First-principles data

DFT (r2SCAN) run on Mg2SnGeP4 in I-4, at 300 K finished: 50% thermal conductivity accumulation frequency at 100 nm grain size = 71 1/cm, 90% thermal conductivity accumulation frequency at 100 nm grain size = 175 1/cm
DFT (r2SCAN) run on Al5As3S3 in Pmm2 finished: highest longitudinal-optic (LO) polar mode frequency = 551 1/cm